Simulation summary

Mg2ZrLi [#123] (on the lattice of Mg2ZrCu) was studied in WC, where its electronic DOS in a window of about ±0.2 eV centered on the Fermi energy equals 0.737 states/eV per atom and its avg. Fermi velocity v_F equals 4.428 10⁵ m/s.
Within PBEsol, Cu2In4SbPS4 [#21] is found to have a calculated bandgap of 0.00 eV.